First-principles data

## BaGeOF4 (Pbcm), nitrogen substitutional on oxygen
r²SCAN with HSE06 band edges results
donor level (0/+) above Ev: 0.68 eV
donor level (0/+) below Ec: 5.60 eV
acceptor level (−/0) above Ev: 3.12 eV
acceptor level (−/0) below Ec: 3.16 eV

## 2H-MoS2 (P63/mmc), Nb on Mo's site next to a vacancy of S
HSE results
acceptor level (−/0) above Ev: 0.02 eV
acceptor level (−/0) below Ec: 1.42 eV
double acceptor level (2−/−) above Ev: 1.32 eV
double acceptor level (2−/−) below Ec: 0.11 eV

## wurtzite AlN (P63mc), Ga on Al's site next to Hf on Al's site
HSE results
donor level (0/+) above Ev: 4.95 eV
donor level (0/+) below Ec: 0.65 eV
acceptor level (−/0) above Ev: 5.03 eV
acceptor level (−/0) below Ec: 0.56 eV

## Ca2Pt3O8 (R-3m), interstitial H
DD-RSH-CAM results
transition level (−/+) above Ev: 2.46 eV
transition level (−/+) below Ec: 1.71 eV